First-principles data

When RbCsGeI$_4$ in I4mm, no. 107 is calculated with hybrid DFT (HSE06), the calculated least direct gap is 1.31 eV, the calculated band gap with spin-orbit coupling is 1.17 eV and the calculated least direct gap with spin-orbit coupling is 1.17 eV. We ran hybrid DFT (HSE06) on AlK$_3$P$_2$ in P$\bar{1}$, no. 2 and found that its calculated least direct gap is 1.41 eV and its calculated band gap with spin-orbit coupling is 1.41 eV. When Ru$_2$BiYO$_7$ in Imma, no. 74 is calculated with hybrid DFT (HSE06), the calculated least direct gap is 1.56 eV. We ran hybrid DFT (HSE06) on K2Ni2CoO6 in C2/m and found that its calculated least direct gap is 2.20 eV. When NpCa$_2$Cs$_2$S$_6$ in C2/m, no. 12 is calculated with hybrid DFT (HSE06), the calculated least direct gap is 1.89 eV. We ran hybrid DFT (HSE06) on CsTlWCl6 in P312 and found that its calculated least direct gap is 1.29 eV. We ran DFT (r2SCAN) on Cu$_2$La$_2$Ba$_4$O$_9$ in P$\bar{4}$n2, no. 118 and found that its calculated least direct gap is 1.32 eV. We ran hybrid DFT (HSE06) on NiV2Se4 in P-3m1 and found that its calculated least direct gap is 1.36 eV. When PbHgCs$_2$ in Cmcm, no. 63 is calculated with hybrid DFT (HSE06), the calculated least direct gap is 0.71 eV, the calculated band gap with spin-orbit coupling is 0.77 eV and the calculated least direct gap with spin-orbit coupling is 0.82 eV. We ran DFT (r2SCAN) on PuCa$_3$Li$_2$O$_6$ in C2/m, no. 12 and found that its calculated least direct gap is 1.37 eV and its calculated band gap with spin-orbit coupling is 1.28 eV. When Ba$_3$Sb$_2$P$_4$O$_{16}$ in C2/c, no. 15 is calculated with hybrid DFT (HSE06), the calculated least direct gap is 5.52 eV, the calculated band gap with spin-orbit coupling is 5.41 eV and the calculated least direct gap with spin-orbit coupling is 5.47 eV. We ran hybrid DFT (HSE06) on ordered K$_2$Se$_{0.5}$S$_{0.5}$ in R$\bar{3}$m, no. 166 and found that its calculated least direct gap is 3.17 eV and its calculated band gap with spin-orbit coupling is 3.05 eV. When Ta$_2$MnZnO$_8$ in C2, no. 5 is calculated with hybrid DFT (HSE06), the calculated least direct gap is 3.16 eV and the calculated band gap with spin-orbit coupling is 3.08 eV. When Sr2ScO3Br in P4/nmm is calculated with hybrid DFT (HSE06), the calculated least direct gap is 5.77 eV and the calculated band gap with spin-orbit coupling is 5.54 eV. We ran hybrid DFT (HSE06) on MgCeKBr$_6$ in P$\bar{3}$1c, no. 163 and found that its calculated least direct gap is 4.81 eV. When Li3InRh2O6 in C2/m is calculated with hybrid DFT (HSE06), the calculated least direct gap is 3.66 eV and the calculated band gap with spin-orbit coupling is 3.59 eV.